First-principles data

r2SCAN run on ScAl (Pm-3m), dissolved Hf, rich limits set by the pure elements or spontaneous vacancies, ignoring other compounds (remark: this method missed its lab check; this route is in doubt) finished: equilibrium activation energy of diffusion by Sc vacancies, from its most stable site (Sc-rich) = 3.54 eV, equilibrium activation energy of diffusion by Sc vacancies, from its most stable site (Al-rich) = 1.93 eV